DFT results

PBEsol on HSE06 geometries predicts that vanadium substituting for Si next to F substituting for C in 4H-silicon carbide (P63mc, No. 186) (4H polytype, charge +2, spin 1, on the hexagonal site of C and the quasi-cubic site of Si, about C1 symmetry, nucleus: Si with 4 C at 1.86 to 1.89 Å, 3.09 Å from the atom with the most spin) (remark: the isotropic part lacks core polarization) has a ²⁹Si isotropic hf coupling (Axx + Ayy + Azz)/3 of -19.0 MHz and a ²⁹Si dipolar hyperfine coupling T (A∥ = a_iso + 2T) of -0.96 MHz.